First-principles data

Formula; Space group; Theory; Result
La3O8; P-62m; r2SCAN; E_form -1.49 eV/atom
Mg6CdAl; P4/mmm; r2SCAN; "mass density 2.821 g/cm³; avg. NN distance rNN 3.070 Å; unit-cell parameter a 4.364 Å; c 8.817 Å; ⟨d⟩ from the Cd site to its 12 NNs 3.121 Å"